Calculated properties

With r2SCAN+rVV10//rev-vdW-DF2, we obtain for the elementary step HCHO* → HCO* + H* on (CH₃)₃CN-covered Mo(110) with 2.9 preadsorbed (CH₃)₃CN per nm² (1.75 nm² cell) (remark: not checked against measurements) an energy of reaction with all species adsorbed separately of -0.41 eV.
With r2SCAN+rVV10//rev-vdW-DF2, we obtain for the elementary step *SiH₃OCH(CH₃)₂ → *SiH₂OCH(CH₃)₂ + *H on the Si/Ti-terminated (131) facet of TiSi₂ (C54 structure, a < b < c) (remark: not checked against measurements) an energy of reaction with all species adsorbed separately of -0.60 eV.
Calculations on the etch step (*Si)(*SiF)SiF2 + Cl(g) → (*Si)SiClF2 + *SiF• (Cl• breaking the Si-Si chain bond; once the site has reacted with 1 F2) on F-terminated Si(110) with one F per top-layer Si atom (1.25 nm² cell) with RPBE//r2SCAN+rVV10 (remark: not checked against measurements; without the halogen atom's spin-orbit coupling) yield a product energy with respect to the separated reactants of -1.11 eV.
Calculations on the reaction O-H* + O-Ti(NEt2)3* → (O)2Ti(NEt2)2* + HNEt2 (later ligand exchange; following O-H* + Ti(NEt2)4 → O-Ti(NEt2)3* + HNEt2; the grafted Ti is bonded to one O of the surface) on hydroxylated anatase TiO2(001), with 4.7 terminal OH per nm² (1.28 nm² cell) with HSE06-D3(BJ)//r2SCAN+rVV10 (remark: not checked against measurements; may be largely strain) yield an E_rxn to fully separated products of -0.02 eV, a surface reaction energy excluding product desorption of -0.16 eV and a desorption energy E_des (gaseous product) of 0.14 eV.
With optB88-vdW//rev-vdW-DF2, we obtain for the reaction NH3* + F* → NH2* + HF* on Si/Ti-terminated Ti5Si3(0001) (remark: not checked against measurements; the program warned about an electronic state) an energy of reaction with all species adsorbed separately of 1.80 eV.
Calculations on the reaction OH* + H* → H2O(g) (recombinative desorption) at an adatom and the nearest rest atom (N-H and In-OH) on otherwise hydrogen-terminated InN(0001) 2×2 surface with nitrogen adatoms (1.30 nm² cell) with RPBE//r2SCAN+rVV10 (remark: not checked against measurements) yield a surface reaction energy excluding product desorption of 2.05 eV.
With optB88-vdW//rev-vdW-DF2, we obtain for SiI₃* → SiI₂* + I* on the Mo/Si-terminated (110) surface of tetragonal MoSi₂ (remark: not checked against measurements) an energy of reaction with all species adsorbed separately of -0.27 eV.
Calculations on the reaction SiOC(CH3)(CHC(CH3)(O))* → acac* + Si* on Rh(100) (acac: acetylacetonate) with r2SCAN+rVV10//rev-vdW-DF2 (remark: not checked against measurements) yield an energy of reaction with all species adsorbed separately of -0.23 eV.
Calculations on the reaction Nb-O + H2S → Nb-SH + H-O of one molecule with one Nb-O bond in Nb₂O₅ in the amorphous state (lowest found in a search over such bonds) with r2SCAN on r2SCAN+rVV10 geometries (remark: the same calculation in r2SCAN+rVV10 missed its lab check on reaction energies; a learned potential made the glass; the search is unsure in glasses with a metal; the attacked bond doesn't fully break) yield an energy of reaction from the separated gas molecule and glass, negative when energetically favored of -0.26 eV.
Calculations on the surface reaction CHNH* → CNH* + H* over η2-CuAl(001) (Al/Cu termination, b < c < a setting) with optB88-vdW//rev-vdW-DF2 (remark: not checked against measurements) yield an energy of reaction with all species adsorbed separately of 1.12 eV.
Calculations on the reaction Al(C2H5)2(EtCp)* → Al(C2H5)(EtCp)* + C2H5* on Al/Ru-terminated RuAl(110) with r2SCAN+rVV10//rev-vdW-DF2 (remark: this method puts whole depositions too far uphill; an adsorbate's ring lies on the surface, and has nearly left its metal; the slab's lower magnetic state isn't used) yield an energy of reaction with all species adsorbed separately of -0.26 eV.
With rev-vdW-DF2, we obtain for SiClCH₃* dissociation to CH₃* and SiCl* on the mixed Ni/Si termination of NiSi(010) (b < a < c setting) (remark: not checked against measurements) an energy of reaction with all species adsorbed separately of -0.26 eV.